Calculated properties

one N atom on free-standing monolayer h-BN with a four-atom hole (one N and its three neighbours) whose 6 rim atoms are replaced by O, at the transition state for passing through; HSE06-D3(BJ) on r²SCAN+rVV10 geometries (remark: changing places with one of the sheet's atoms may be far easier); total spin magnetic moment: 3 Bohr magnetons; calculated Γ-point band gap (68-atom sheet supercell): 5.76 eV
*CH₃Cl → *CH₃ + *Cl over Rh(100); optB88-vdW//rev-vdW-DF2 (remark: not checked against measurements); ΔE of reaction with adsorbates at infinite separation: -1.41 eV
Pd(111) (clean surface), ordered monolayer of the phosphonic acid C6H7O3P (R-PO(OH)2 → RPO3H* + ½ H2, R = phenyl), 5.09 molecules per nm², 2 per cell; BEEF-vdW on rev-vdW-DF2 geometries (remark: this kind of calculation missed its lab check; r2SCAN+rVV10's magnetism here may be an artefact; such changes were mostly too negative; without spin, though the layer may be magnetic); overlayer-induced change in work function ΔW: -1.71 eV
an O vacancy near the interface of Hf0.5Zr0.5O2/SiO2 on Si(001), 4.6 Å into the amorphous Hf0.5Zr0.5O2 from interface 2, the first interface of SiO2 with Hf0.5Zr0.5O2, at a site bonded to 2 Hf + 1 Zr; HSE (remark: one site in one model); net spin moment of the cell at charge +1: 1 Bohr magnetons; nearest Hf–Hf spacing across the vacancy for q = +1: 3.81 Å; highest Hirshfeld atomic spin density, on Zr, q = +1: 0.45 Bohr magnetons
gas-phase reaction MoO₂Cl₂ + CH₃SH → MoO₂(CH₃S)Cl + HCl; CCSD(T)//ωB97X-D3(BJ) (remark: the same calculation in ωB97M-V missed its lab check on transition metals' reaction enthalpies); ΔH of reaction at 298 K: 17.0 kJ/mol
bond scission in a free IrF(CO)₃ molecule to form IrF(CO)₂ and CO; CCSD(T)//ωB97X-D3(BJ) (remark: not checked against measurements); bond dissociation energy (BDE) at 0 K: 1.32 eV
H-terminated InN(0001) apart from the reaction site, reaction Cl* → Cl(g) (desorption of a radical) at a surface In atom, H on three top atoms in four, a neighbouring In bears H, 1.30 nm² cell; HSE06-D3(BJ)//r²SCAN+rVV10 (remark: not checked against measurements); desorption energy: 3.80 eV
diamond(100)-2×1 with two F per surface dimer, one on each atom, etch step (*C)2CF2 + H(g) → (*C)CHF2 + *C• (H• breaking the C-C back bond; once the site has reacted with 1 F2), 1.01 nm² cell; ωB97M-V//r²SCAN+rVV10 (remark: not checked against measurements); binding energy of the reactant on the surface before reaction (negative if bound): 0.01 eV; energy of reaction, separated reactants to product: -2.05 eV; reaction energy ΔE = E(product) − E(separated reactants), most favorable site found: -2.73 eV
α-cristobalite SiO2(101) with 4.9 single silanols per nm², C atom (in a molecule with no bond to the surface; bonded to 3 H and C; one of 3 alike) of intact adsorbed (3-aminopropyl)triethoxysilane, coverage 0.61 per nm²; r²SCAN ΔSCF on r²SCAN+rVV10 geometries (remark: not checked against measurements); core-level C 1s binding-energy shift (relative to C bonded to 3 H and C in gaseous APTES): -0.11 eV
bulk AlAs (F-43m) in which Zn substitutes for 6.25% of the Al (N_Zn = 1.4×10²¹ cm⁻³), periodic array of neutral dopants, at the undoped r2SCAN lattice, no spin-orbit coupling; r²SCAN (remark: the same calculation in HSE06 missed its lab check); hole optical mass: 0.571 m_e; bare plasma energy: 1.82 eV
hydroxyl-covered hexagonal La₂O₃(0001) bearing 10.0 OH groups per square nanometer, surface O atom (bonded to 3 La, and to Al of the adsorbate; 0.3 Å below the adsorbate-free surface's top heavy atom) beside the adsorbed product of the step O-AlMeCl* + H2O → O-AlCl(OH)* + CH4 (earlier: AlMe2Cl monomer binds at O-H and loses Me as CH4), coverage 0.83 per nm²; r²SCAN+rVV10 (remark: one of several forms of this termination; the surface is metastable, as it has a lower form; the product may have lower forms); shortest O–La bond: 2.43 Å; longest O–La bond: 3.12 Å; substrate–adsorbate bond distance d(O–Al): 1.72 Å
the reaction Mo(N(CH3)2)4(g) + 6 SiH2I2(g) → MoSi2(s) + 4 SiHI3(g) + 4 CH3NCH2(g) + 6 H2(g); RPBE//rev-vdW-DF2 (remark: this method missed its lab check, putting depositions too far uphill); reaction energy (electronic): 1.08 eV; thermodynamic driving force as ΔG of reaction at 200 °C, each gas at 1 bar: -3.86 eV; thermodynamic driving force as ΔG of reaction at 300 °C, each gas at 1 bar: -4.72 eV; thermodynamic driving force as ΔG of reaction at 400 °C, each gas at 1 bar: -5.60 eV
In-Ga-Zn oxide (amorphous, 1:2:1 metal atomic ratio), O atom (bonded to 3 Ga and 1 Zn at 1.91 to 2.08 Å), defect-free, quenched sample 5; LAK on r²SCAN geometries (remark: such values missed their lab check; a learned potential made the glass); C_Q(¹⁷O): -2.04 MHz
cubic ordered Ga₀.₈₇₅Al₀.₁₂₅As [No. 216], Ge_{As}, an ordered alloy, on the 16e site with 4 Ga neighbours at a mean 2.46 Å, in the growth that favours it most, with chemical potentials relative to the elements of 0 eV for Ge and -0.9 eV for As; r²SCAN with HSE06 band edges + a hydrogenic model with r²SCAN's band mass (remark: not checked against measurements); formation energy at the VBM for charge state 0: 0.86 eV
amorphous ternary oxide containing gallium and zinc in a mole ratio of 5 to 1, Zn atom (bonded to 4 O at 1.91 to 2.11 Å), defect-free, quenched sample 7; LAK on r²SCAN geometries (remark: such values missed their lab check; a learned potential made the glass); ⁶⁷Zn NMR quadrupolar coupling parameter C_Q: -25.9 MHz
Rh interstitial in a-MgSiO₃, charge +1, mean over cells' lowest sites; r²SCAN (remark: a learned potential made the glass); electrons lost by Rh according to Bader charge analysis: 0.51 e; total magnetic moment: 1 Bohr magnetons
gaseous BMe2(CH2Ph)⁺, doublet, cation of: (benzyl)dimethylborane; ωB97X-D3(BJ); shortest center-to-ligand B-C distance: 1.554 Å; longest B–C distance from the central atom to a ligand: 1.671 Å; smallest C–B–C valence angle: 115 °; largest ∠C–B–C: 125 °
zinc-blende GaP, Hᵢ–O_{P} complex, charge 0, C3v symmetry, local vibrational mode: the 4th highest of 4, in a phonon gap; r²SCAN (remark: the cell may be too small); KE(defect O)/KE(mode): 0.87; fractional contribution to the mode kinetic energy from a Ga neighbour 1.53 Å away from the H of the defect: 0.03; vibration angle of the defect's O atom from a ⟨111⟩ direction: 0 °
amorphous ternary oxide containing gallium and zinc in a mole ratio of 1 to 5, 78 O atoms, defect-free, quenched sample 3; r²SCAN (remark: not checked against measurements; a learned potential made the glass); O 1s XPS binding energy shift from the all-O average (initial-state approximation, mean of the 3 sites bonded to 2 Ga and 1 Zn): 0.16 eV; O 1s XPS binding energy shift from the all-O average (initial-state approximation, mean of the 8 sites bonded to 1 Ga and 2 Zn): -0.37 eV; O 1s XPS binding energy shift from the all-O average (initial-state approximation, mean of the 28 sites bonded to 1 Ga and 3 Zn): 0.19 eV; average initial-state O 1s binding energy shift of the 4 atoms coordinated by 3 Zn, relative to the average over all O atoms: -0.66 eV; average initial-state O 1s binding energy shift of the 30 atoms coordinated by 4 Zn, relative to the average over all O atoms: -0.05 eV
gas-phase reaction WF₆ + HBr → WBrF₅ + HF; PBE0-D3(BJ)//ωB97X-D3(BJ) (remark: the same calculation in ωB97M-V missed its lab check on transition metals' reaction enthalpies); ΔH of reaction at 298 K: 37.3 kJ/mol
TiSi [Pnma], W migration by the vacancy mechanism, on Ti's site, paired with a vacancy of Ti, axes b < c < a; PBEsol on r²SCAN geometries (remark: not checked against measurements); binding energy of the solute–vacancy pair (positive values mean binding): 0.27 eV
bare, unpassivated (10-10) AlN, O atom (in C12H10Co2O6; bonded to C; 4.1 Å above the adsorbate-free surface's top heavy atom) of reacted dicobalt hexacarbonyl tert-butylacetylene (rearranged), coverage 0.59 per nm²; r²SCAN ΔSCF on r²SCAN+rVV10 geometries (remark: not checked against measurements; other products may be lower); initial-state part of the O 1s shift (relative to O bonded to C in gaseous CCTBA): 0.38 eV
zinc-blende SiC, N_{C}–B_{C} complex, 3C polytype, charge +1, spin 1/2, about Cs symmetry, nucleus: N with 4 Si at 1.88 to 1.92 Å, part of the defect, 3.11 Å from the atom with the most spin; HSE; isotropic ¹⁴N hfcc: -0.57 MHz; nitrogen-14 anisotropic hyperfine parameter (A∥ − a)/2: 0.06 MHz; quadrupolar coupling constant CQ for nitrogen-14: -0.34 MHz; ηQ: 0.27; Voronoi atomic spin population ρ: -0.002 electrons; p contribution to the site's PAW-sphere spin magnetisation: -0.001 electrons
fluorinated β-Ga2O3(010), with 2.9 terminal F and 8.7 bridging F per nm², surface Ga atom (bonded to 3 F and 3 O; 1.5 Å below the adsorbate-free surface's top heavy atom) beside reacted HfCl4 (split into Cl3Hf (on F and Ga) and Cl (on Ga)), coverage 0.73 per nm²; HSE06 ΔSCF on r²SCAN+rVV10 geometries (remark: its lab check passed, but had no case like this; the surface is metastable, as it has a lower form; its calibration, in a metal, may not carry over; other products may be lower); Ga 2p3/2 core-level binding energy (CLBE, from the surface's pre-adsorption vacuum level, aligned to one measured peak): 1124.58 eV
cubic Y₂O₃ [No. 206], Al_{Y}, on the Y site with 6 O neighbours at a mean 2.28 Å, net spin 1 μB at charge +1 and 0 μB at charge 0; DD-r²SCAN (remark: such values missed their lab check); E_rel (q = +1, from the q = 0 geometry): 1.27 eV; Huang–Rhys factor on the q = +1 potential energy surface, starting from the q = 0 structure: 32; effective vibrational quantum ħΩ at charge +1 along the generalized coordinate Q between charge states +1 and 0: 34 meV; E_rel (q = 0, from the q = +1 geometry): 1.37 eV; Huang–Rhys factor on the q = 0 potential energy surface, starting from the q = +1 structure: 33; effective vibrational quantum ħΩ at charge 0 along the generalized coordinate Q between charge states +1 and 0: 37 meV
one Se atom on free-standing single-layer 1H-WS₂ with an opposite-face S divacancy of minimal separation; r²SCAN+rVV10 (remark: r2SCAN+rVV10 missed the one such barrier measured; bonds of the sheet break open; assumes that the spin changes freely); ΔE‡ for passage through the sheet (from the landing site): 4.31 eV
C on O's site with added H near the interface of amorphous HfO2 on amorphous InGaZnO4, 6.1 Å into the amorphous InGaZnO4 from interface 1; HSE (remark: one site in one model; includes a wider rearrangement of the stack; an unsure charge correction; the passivant doesn't stay bonded at the defect; its depth differs with its charge; not checked against measurements); energy of reaction for passivation, atoms referenced to H₂ molecules, Fermi energy at midgap of a-InGaZnO₄ (negative = exothermic): -1.75 eV
zinc-blende InP, P_{In}–Mg_{In} complex, charge -1, atom: P with 3 In at 2.52 to 2.53 Å, 2.3 Å from the defect; r²SCAN ΔSCF (remark: such values missed their lab check, which had only other elements; one k-point can split like atoms by about 0.3 eV); P 2p core-level shift relative to the perfect crystal: -0.84 eV; initial-state term of ΔEB(P 2p) (defective minus perfect crystal): -0.83 eV; screening contribution to the P 2p binding-energy shift with respect to the pristine crystal: -0.01 eV
hafnon (HfSiO₄), F_{O}–B_{Si} complex, charge +1, spin 1/2, about Cs symmetry, nucleus: B with 3 O at 1.35 to 1.43 Å, part of the defect, 1.43 Å from the atom with the most spin; HSE; ¹¹B quadrupolar coupling constant CQ: 3.25 MHz; ηQ: 0.51; Voronoi atomic spin population ρ: -0.018 electrons; s contribution to the site's PAW-sphere spin magnetisation: -0.006 electrons; p contribution to the site's PAW-sphere spin magnetisation: -0.017 electrons
H interstitial in amorphous In-W-Zn-O (In:W:Zn = 3:1:2), mean over 4 sites with 2 In + 1 Zn around the hydroxyl's O; HSE (remark: a learned potential made the glass; not checked against measurements); Ea,min (single proton hop to another O, q = +1): 0.77 eV
O vacancy with 2 N in place of 2 O beside it near the interface of amorphous HfO2 on monolayer WS2, 1.1 Å into the amorphous HfO2 from interface 1; r²SCAN+rVV10 (remark: one site in one model; involves a charge at which two N have bonded as N2 or its anion; the defect moves or rebonds away from this site; includes a wider rearrangement of the stack; the same calculation in HSE06 missed its lab check); trap energy above the valence band of 1L WS₂, +6/+5 transition: 0.85 eV; trap energy above the valence band of 1L WS₂, +5/0 transition: 1.03 eV
beta-Si₃N₄, Mg_{Si}–Mg_{Si} complex, in its lowest form at each charge; HSE (remark: the pair may not be bound; the supercell may bias an open shell's anisotropy; not checked against measurements); dΔE_f/dε for (001) in-plane biaxial strain (positive in tension), q = -3, εF = 0 at the VBM: -444 meV/%; strain derivative of the defect formation energy for uniaxial stress along [100] (tensile strain positive), charge state -3, EF at the VBM, minimum over defect orientations: -196 meV/%; strain coefficient of the formation energy (tension positive) for uniaxial loading along [100] with free lateral relaxation, most positive over orientations, charge -3, Fermi level at EV: -85 meV/%